Computed values

ZrRuPtIn [F-43m] | r2SCAN | nearest-neighbour bond length d(Ru–In) 2.83 Å | nearest-neighbour bond length d(Zr–Pt) 2.83 Å | nearest-neighbour bond length d(Zr–Ru) 2.83 Å
Mg2HfRh3 [P-3m1] | r2SCAN | nearest-neighbour bond length d(Hf–Rh) 2.64 Å | nearest-neighbour bond length d(Mg–Rh) 2.66 Å
YAg4Zn [C2/m] | r2SCAN | Zn–Zn nearest-neighbor distance 2.51 Å | nearest-neighbour bond length d(Ag–Zn) 2.60 Å | nearest-neighbour bond length d(Y–Ag) 2.98 Å
Fe3Ni3Pt2 [Pmmm] | r2SCAN | nearest-neighbour bond length d(Fe–Ni) 2.57 Å | Ni–Ni nearest-neighbor distance 2.58 Å | nearest-neighbour bond length d(Ni–Pt) 2.59 Å | Fe–Fe nearest-neighbor distance 2.60 Å
braunite Mn7SiO12 | r2SCAN+U | nearest-neighbour bond length d(Si–O) 1.62 Å | nearest-neighbour bond length d(Mn–O) 1.87 Å
Ag2TiSiO5 [P4/nmm] | r2SCAN | nearest-neighbour bond length d(Si–O) 1.63 Å | nearest-neighbour bond length d(Ti–O) 1.70 Å | nearest-neighbour bond length d(Ag–O) 2.44 Å
Fr3AuI6 [Immm] | r2SCAN+rVV10 | nearest-neighbour bond length d(Au–I) 2.66 Å | nearest-neighbour bond length d(Fr–I) 3.82 Å
ScPd6In5 [Cmmm] | r2SCAN | nearest-neighbour bond length d(Pd–In) 2.80 Å | nearest-neighbour bond length d(Sc–Pd) 2.82 Å
Na4SnTe4 [P212121] | r2SCAN+rVV10 | nearest-neighbour bond length d(Sn–Te) 2.76 Å | nearest-neighbour bond length d(Na–Te) 3.07 Å
rhodium(III) oxide(III) | r2SCAN | nearest-neighbour bond length d(Rh–O) 2.01 Å
RaSr4Ti5O15 [P4/mmm] | r2SCAN | nearest-neighbour bond length d(Ti–O) 1.93 Å | nearest-neighbour bond length d(Sr–O) 2.73 Å | nearest-neighbour bond length d(Ra–O) 2.78 Å
Cs2ReIBr5 [I4mm] | r2SCAN+rVV10 | nearest-neighbour bond length d(Re–Br) 2.53 Å | nearest-neighbour bond length d(Re–I) 2.72 Å | nearest-neighbour bond length d(Cs–Br) 3.81 Å
BaSrY4O8 [Pmc21] | r2SCAN | nearest-neighbour bond length d(Y–O) 2.21 Å | nearest-neighbour bond length d(Sr–O) 2.61 Å | nearest-neighbour bond length d(Ba–O) 2.71 Å
Mg3Pt3In2 [P63/mcm] | r2SCAN | nearest-neighbour bond length d(Mg–Pt) 2.67 Å | In–In nearest-neighbor distance 2.81 Å
Nd2CuO4 (neodymium cuprate) [Cmce] | r2SCAN | nearest-neighbour bond length d(Cu–O) 1.90 Å | nearest-neighbour bond length d(Nd–O) 2.30 Å
Cs2Cu3HfF12 [R-3m] | r2SCAN+U | nearest-neighbour bond length d(Cu–F) 1.90 Å | nearest-neighbour bond length d(Hf–F) 2.00 Å | nearest-neighbour bond length d(Cs–F) 3.11 Å
CaLaGa3 [Cmcm] | r2SCAN | Ga–Ga nearest-neighbor distance 2.48 Å | nearest-neighbour bond length d(Ca–Ga) 3.15 Å | nearest-neighbour bond length d(La–Ga) 3.33 Å
Nb6RhPd [Pm-3] | r2SCAN | Nb–Nb nearest-neighbor distance 2.56 Å | nearest-neighbour bond length d(Nb–Rh) 2.88 Å | nearest-neighbour bond length d(Nb–Pd) 2.89 Å
Cs3Bi2PuS6 [C2/m] | r2SCAN+rVV10 | nearest-neighbour bond length d(Pu–S) 2.82 Å | nearest-neighbour bond length d(Bi–S) 2.85 Å | nearest-neighbour bond length d(Cs–S) 3.46 Å
V4Mo2Ga3C3 [C2/c] | r2SCAN | nearest-neighbour bond length d(V–C) 2.01 Å | nearest-neighbour bond length d(Mo–C) 2.08 Å | nearest-neighbour bond length d(V–Ga) 2.69 Å
Cs2SeBr2F4 [I4/mmm] | r2SCAN+rVV10 | nearest-neighbour bond length d(Se–F) 1.94 Å | nearest-neighbour bond length d(Se–Br) 2.61 Å | nearest-neighbour bond length d(Cs–F) 3.35 Å
Sc4IrZn3 [P4/mmm] | r2SCAN | nearest-neighbour bond length d(Sc–Ir) 2.82 Å | nearest-neighbour bond length d(Sc–Zn) 2.82 Å
Y2NiIn8 [P4/mmm] | r2SCAN | nearest-neighbour bond length d(Ni–In) 2.72 Å | In–In nearest-neighbor distance 2.90 Å | nearest-neighbour bond length d(Y–In) 3.22 Å
AgGa4Al5 [C2/m] | r2SCAN | nearest-neighbour bond length d(Ag–Al) 2.78 Å | nearest-neighbour bond length d(Ga–Al) 2.78 Å
C18H18Eu2N2O22 [P-1] | r2SCAN+rVV10 | nearest-neighbour bond length d(H–O) 0.97 Å | nearest-neighbour bond length d(N–H) 1.06 Å | nearest-neighbour bond length d(H–C) 1.08 Å | nearest-neighbour bond length d(C–O) 1.24 Å | C–C nearest-neighbor distance 1.39 Å | nearest-neighbour bond length d(Eu–O) 2.34 Å
RhPt2Ge3 [R-3c] | r2SCAN | nearest-neighbour bond length d(Pt–Ge) 2.55 Å | nearest-neighbour bond length d(Rh–Ge) 2.55 Å
KCuCrF6 [P21/c] | r2SCAN+U | nearest-neighbour bond length d(Cu–F) 1.88 Å | nearest-neighbour bond length d(Cr–F) 1.89 Å | nearest-neighbour bond length d(K–F) 2.79 Å
Zr5Ge3Si [P63/mcm] | r2SCAN | nearest-neighbour bond length d(Zr–Si) 2.64 Å | nearest-neighbour bond length d(Zr–Ge) 2.82 Å | Zr–Zr nearest-neighbor distance 2.85 Å
C14H11N3S2 [P-1] | r2SCAN+rVV10 | nearest-neighbour bond length d(C–H) 1.08 Å | nearest-neighbour bond length d(C–N) 1.29 Å | C–C nearest-neighbor distance 1.37 Å | nearest-neighbour bond length d(C–S) 1.66 Å
Ag2CuF4 [Cmmm] | r2SCAN | nearest-neighbour bond length d(Cu–F) 1.94 Å | nearest-neighbour bond length d(Ag–F) 2.37 Å
Nb14PtGa [Cmmm] | r2SCAN | Nb–Nb nearest-neighbor distance 2.78 Å | nearest-neighbour bond length d(Nb–Pt) 2.80 Å | nearest-neighbour bond length d(Nb–Ga) 2.84 Å
YMg2Sb2 [P-3m1] | r2SCAN+rVV10 | nearest-neighbour bond length d(Mg–Sb) 2.80 Å | nearest-neighbour bond length d(Y–Sb) 3.19 Å